{"formula": "monoclinic N2S3O2", "sg": "C2/c, No. 15", "xc": "r2SCAN+rVV10 shifted to the HSE06 gap", "zero-frequency electronic refractive index": 2.24, "electronic part of the relative permittivity (ε_el)": 5.00, "refractive index n (λ = 589 nm)": 2.75, "long-wavelength birefringence": 1.248, "Δn(589 nm)": 2.216, "photon energy at which the direct absorption coefficient reaches 1 μm⁻¹ [eV]": 2.30}
{"formula": "trigonal Nb2GdK3O8", "sg": "P-3m1, No. 164", "xc": "r2SCAN shifted to the HSE06 gap", "zero-frequency electronic refractive index": 1.78, "electronic part of the relative permittivity (ε_el)": 3.18, "refractive index n (λ = 589 nm)": 1.81, "long-wavelength birefringence": 0.072, "Δn(589 nm)": 0.076, "reciprocal dispersive power": 39}
{"formula": "monoclinic C6H6N2S", "sg": "P21/c, No. 14", "xc": "r2SCAN+rVV10 shifted to the HSE06 gap", "zero-frequency electronic refractive index": 1.89, "electronic part of the relative permittivity (ε_el)": 3.56, "refractive index n (λ = 589 nm)": 1.97, "long-wavelength birefringence": 0.414, "Δn(589 nm)": 0.486, "reciprocal dispersive power": 14}
{"formula": "monoclinic C6O3N6", "sg": "P21, No. 4", "xc": "r2SCAN+rVV10 shifted to the HSE06 gap", "zero-frequency electronic refractive index": 1.84, "electronic part of the relative permittivity (ε_el)": 3.40, "refractive index n (λ = 589 nm)": 1.91, "long-wavelength birefringence": 0.408, "Δn(589 nm)": 0.466, "reciprocal dispersive power": 18}
{"formula": "C7H11LaN10O6", "sg": "I212121", "xc": "r2SCAN+rVV10 shifted to the HSE06 gap", "zero-frequency electronic refractive index": 1.72, "electronic part of the relative permittivity (ε_el)": 2.96, "refractive index n (λ = 589 nm)": 1.76, "long-wavelength birefringence": 0.247, "Δn(589 nm)": 0.275, "reciprocal dispersive power": 27}
{"formula": "hexagonal Al2CaP2", "sg": "P63/mmc, No. 194", "xc": "r2SCAN shifted to the HSE06 gap", "zero-frequency electronic refractive index": 2.97, "electronic part of the relative permittivity (ε_el)": 8.80, "refractive index n (λ = 589 nm)": 3.36, "long-wavelength birefringence": 0.083, "Δn(589 nm)": 0.290, "photon energy at which the direct absorption coefficient reaches 1 μm⁻¹ [eV]": 2.49}
{"formula": "hexagonal CuRb5As2", "sg": "P63/mmc, No. 194", "xc": "r2SCAN+rVV10 shifted to the HSE06 gap", "zero-frequency electronic refractive index": 2.43, "electronic part of the relative permittivity (ε_el)": 5.93, "refractive index n (λ = 589 nm)": 3.23, "long-wavelength birefringence": 0.436, "Δn(589 nm)": 1.282, "photon energy at which the direct absorption coefficient reaches 1 μm⁻¹ [eV]": 1.46}
{"formula": "Be2MnF6", "sg": "C2/c", "xc": "r2SCAN+U shifted to the HSE06 gap", "zero-frequency electronic refractive index": 1.38, "electronic part of the relative permittivity (ε_el)": 1.90, "refractive index n (λ = 589 nm)": 1.38, "long-wavelength birefringence": 0.006, "Δn(589 nm)": 0.006, "reciprocal dispersive power": 110}
{"formula": "orthorhombic BiMgSr2Sb", "sg": "Cmc21, No. 36", "xc": "r2SCAN+rVV10 shifted to the HSE06 gap", "zero-frequency electronic refractive index": 3.03, "electronic part of the relative permittivity (ε_el)": 9.17, "refractive index n (λ = 589 nm)": 3.85, "long-wavelength birefringence": 0.010, "Δn(589 nm)": 0.083, "photon energy at which the direct absorption coefficient reaches 1 μm⁻¹ [eV]": 1.61}
{"formula": "Cs2Ac2PaSe6", "sg": "C2/m", "xc": "r2SCAN+rVV10 shifted to the HSE06 gap", "zero-frequency electronic refractive index": 2.07, "electronic part of the relative permittivity (ε_el)": 4.30, "refractive index n (λ = 589 nm)": 2.17, "long-wavelength birefringence": 0.121, "Δn(589 nm)": 0.166, "photon energy at which the direct absorption coefficient reaches 1 μm⁻¹ [eV]": 2.37}
{"formula": "tetragonal In2Ba3O5F2", "sg": "I4/mmm, No. 139", "xc": "r2SCAN shifted to the HSE06 gap", "zero-frequency electronic refractive index": 1.86, "electronic part of the relative permittivity (ε_el)": 3.44, "refractive index n (λ = 589 nm)": 1.89, "long-wavelength birefringence": 0.026, "Δn(589 nm)": 0.031, "reciprocal dispersive power": 35}
{"formula": "monoclinic PdAgAs2O7", "sg": "C2, No. 5", "xc": "r2SCAN shifted to the HSE06 gap", "zero-frequency electronic refractive index": 2.53, "electronic part of the relative permittivity (ε_el)": 6.39, "refractive index n (λ = 589 nm)": 2.81, "long-wavelength birefringence": 0.339, "Δn(589 nm)": 0.561, "photon energy at which the direct absorption coefficient reaches 1 μm⁻¹ [eV]": 1.47}